DFT results

A substitutional phosphorus impurity at the oxygen site (PO) in monoclinic gallia (net charge 0, electron spin 1/2, host O site with 3 bonds to Ga averaging 1.91 Å, symmetry close to Cs) was studied in r²SCAN on HSE06 geometries (remark: this charge is never the stable one), where its net spin on all the Ga atoms equals 0.07 electrons, its net spin on all the O atoms equals 0.28 electrons and its net spin on all the P atoms equals 0.65 electrons. A magnesium–vacancy defect pair (MgGa–VN) in gallium(III) nitride (GaN) (spin-1/2 center with charge +1, near-Cs symmetry) was studied in HSE06 (remark: this charge is never the stable one), where its net spin on all the Ga atoms equals 0.55 electrons, its net spin on all the Mg atoms equals 0.12 electrons and its net spin on all the N atoms equals 0.33 electrons.